Hg2AgBSe4 (space group I-4), biaxial ε_∥ = +0.8%, (001) plane by r2SCAN meta-GGA -> E_strain 0.546 meV/atom, direction-averaged in-plane stress σ_ip (positive for tension) 0.448 GPa
ZrMg (space group P-3m1) by LAK (remark: doubtful) -> average electron speed at the Fermi level 3.468 10⁵ m/s
AgScS2 (space group P-3m1), lattice fixed to that of ScAgSe2 by WC -> computed minimum vertical band gap 1.569 eV
Ag3Zr2 (space group P4/nmm), biaxial ε_∥ = -1%, (100) plane by mBEEF -> density of states within about 0.2 eV of the Fermi energy 0.578 states/eV per atom